Simulation summary

Task: estimate the PET-OMat-S (machine-learned potential) result for Co4Pd3Ni [Amm2, orthorhombic].
Answer: wavenumber of the lowest-lying optical phonon at the Brillouin zone centre (negative if imaginary) 84.19 cm-1

Task: estimate the DFT-PBE result for AgIn4 [Ccce, orthorhombic].
Answer: wavenumber of the lowest-lying optical phonon at the Brillouin zone centre (negative if imaginary) 23.63 cm-1

Task: estimate the DFT-PBE result for GaBAs2 [R3m].
Answer: wavenumber of the lowest-lying optical phonon at the Brillouin zone centre (negative if imaginary) 83.83 cm-1

Task: estimate the PET-OMat-S (machine-learned potential) result for a 2D sheet of ordered Cd0.5Zn0.5Cl2 (under an in-plane biaxial strain of +2%).
Answer: wavenumber of the lowest-lying optical phonon at the Brillouin zone centre (negative if imaginary) 51.65 cm-1

Q: What does DFT-PBEsol give for geikielite (MgTiO3) [R-3] (at 2.5 GPa)?
A: The wavenumber of the lowest-lying optical phonon at the Brillouin zone centre (negative if imaginary) is 227.4 cm-1.

Q: What does PET-OMat-S (machine-learned potential) give for CoNi2Cu [R3m, rhombohedral]?
A: The wavenumber of the lowest-lying optical phonon at the Brillouin zone centre (negative if imaginary) is 94.07 cm-1.

Q: What does DFT-PBE give for MoAg [Cmmm, orthorhombic] (uniaxial strain ∥ [100]: -2.4%)?
A: The wavenumber of the lowest-lying optical phonon at the Brillouin zone centre (negative if imaginary) is 46.42 cm-1.

Task: estimate the PET-OMat-S (machine-learned potential) result for CuPt-ordered GaP0.5As0.5 [R3m, rhombohedral].
Answer: wavenumber of the lowest-lying optical phonon at the Brillouin zone centre (negative if imaginary) 65.54 cm-1

Task: estimate the MACE-MPA-0 (machine-learned potential) result for KLuS2 [R-3m, rhombohedral] (under 2 GPa pressure).
Answer: wavenumber of the lowest-lying optical phonon at the Brillouin zone centre (negative if imaginary) 101.3 cm-1

Q: What does rev-vdW-DF2 give for ordered W0.5Mo0.5S2 [P-6m2, hexagonal] (uniaxial strain ∥ [0001]: +1.5%)?
A: The wavenumber of the lowest-lying optical phonon at the Brillouin zone centre (negative if imaginary) is 25.65 cm-1.

Task: estimate the GFN1-xTB (tight binding) result for TiWS3Se [P3m1, trigonal].
Answer: wavenumber of the lowest-lying optical phonon at the Brillouin zone centre (negative if imaginary) 17.74 cm-1

Q: What does MACE-MPA-0 (machine-learned potential) give for TaTi2CN2 [P3m1, trigonal]?
A: The wavenumber of the lowest-lying optical phonon at the Brillouin zone centre (negative if imaginary) is 100.3 cm-1.

Q: What does DFT (r2SCAN) give for hcp Ru [P63/mmc] (-3.6% biaxial strain in the (11-20) plane)?
A: The wavenumber of the lowest-lying optical phonon at the Brillouin zone centre (negative if imaginary) is 214.9 cm-1.

Q: What does PET-OMat-S (machine-learned potential) give for CdZnTe2 [P3m1] (-2.4% biaxial strain in the (0001) plane)?
A: The wavenumber of the lowest-lying optical phonon at the Brillouin zone centre (negative if imaginary) is 35.99 cm-1.

Q: What does WC give for Li2O [Pn-3m, cubic]?
A: The wavenumber of the lowest-lying optical phonon at the Brillouin zone centre (negative if imaginary) is -26.25 cm-1.

Q: What does PET-OMat-S (machine-learned potential) give for Sn2LiAg3H4 [C2, monoclinic]?
A: The wavenumber of the lowest-lying optical phonon at the Brillouin zone centre (negative if imaginary) is -320.0 cm-1.

Q: What does DFT (LDA) give for α-NaFeO2-type SrHfN2?
A: The wavenumber of the lowest-lying optical phonon at the Brillouin zone centre (negative if imaginary) is 104.6 cm-1.

Task: estimate the Tersoff (force field) result for 2H-Si0.5Ge0.5 (+2.4% biaxial strain parallel to (11-20), zero out-of-plane strain).
Answer: wavenumber of the lowest-lying optical phonon at the Brillouin zone centre (negative if imaginary) 126.2 cm-1

Q: What does EAM (force field) give for CoPt2Ni [Cm, monoclinic]?
A: The wavenumber of the lowest-lying optical phonon at the Brillouin zone centre (negative if imaginary) is 79.42 cm-1.

Q: What does DFT (r2SCAN) give for hexagonal InN?
A: The wavenumber of the lowest-lying optical phonon at the Brillouin zone centre (negative if imaginary) is 87.04 cm-1.

Task: estimate the DFT-PBEsol result for PbSnSeTe [R3m, rhombohedral] (under 1 GPa pressure).
Answer: wavenumber of the lowest-lying optical phonon at the Brillouin zone centre (negative if imaginary) 51.74 cm-1

Task: estimate the DFT (LDA) result for ordered Cd0.5Hg0.5Se [P-4m2, tetragonal] (cell parameters taken from ZnHgSe2).
Answer: wavenumber of the lowest-lying optical phonon at the Brillouin zone centre (negative if imaginary) -29.75 cm-1

Q: What does DFT (r2SCAN) give for Ge7Si [P3m1] (-1.5% uniaxial strain along [11-20])?
A: The wavenumber of the lowest-lying optical phonon at the Brillouin zone centre (negative if imaginary) is 53.16 cm-1.

Q: What does DFT-PBE give for ZrTiO4 [Cmmm] (-1.5% uniaxial strain along [001])?
A: The wavenumber of the lowest-lying optical phonon at the Brillouin zone centre (negative if imaginary) is -183.4 cm-1.

Q: What does PET-MAD-S 1.6+D3(BJ) (machine-learned potential) give for Si2CGe [I-42d]?
A: The wavenumber of the lowest-lying optical phonon at the Brillouin zone centre (negative if imaginary) is 163.5 cm-1.

Q: What does DFT-PBEsol give for ordered Mg0.5Zn0.5O [P3m1, trigonal] (-3% (10-10) biaxial strain)?
A: The wavenumber of the lowest-lying optical phonon at the Brillouin zone centre (negative if imaginary) is 80.18 cm-1, the average high-frequency dielectric constant is 4.081 and the direction-averaged n(0) is 2.020.

Task: estimate the SevenNet-0 (machine-learned potential) result for K3LaBr6 [Fm-3m, cubic].
Answer: wavenumber of the lowest-lying optical phonon at the Brillouin zone centre (negative if imaginary) -37.13 cm-1

Q: What does DFT-PBEsol give for KBaZrNbO6 [F-43m] (+1.6% biaxial strain in the (001) plane, other dimensions held)?
A: The wavenumber of the lowest-lying optical phonon at the Brillouin zone centre (negative if imaginary) is -73.07 cm-1, the average high-frequency dielectric constant is 5.398, the direction-averaged n(0) is 2.323 and the birefringence (ne − no) is 0.000.

Q: What does DFT (r2SCAN) give for ordered SnSe0.5Te0.5 [R-3m, rhombohedral]?
A: The wavenumber of the lowest-lying optical phonon at the Brillouin zone centre (negative if imaginary) is -49.67 cm-1.

Q: What does PET-OMAD-S+D3(BJ) (machine-learned potential) give for HfSnS2Se2 [Pm, monoclinic]?
A: The wavenumber of the lowest-lying optical phonon at the Brillouin zone centre (negative if imaginary) is 53.50 cm-1.

Q: What does DFT-PBEsol give for PbSrTi2O6 [Amm2, orthorhombic]?
A: The wavenumber of the lowest-lying optical phonon at the Brillouin zone centre (negative if imaginary) is 29.81 cm-1.

Task: estimate the PET-OMAD-S (machine-learned potential) result for HfSi2C2Sn [Imm2, orthorhombic].
Answer: wavenumber of the lowest-lying optical phonon at the Brillouin zone centre (negative if imaginary) -57.99 cm-1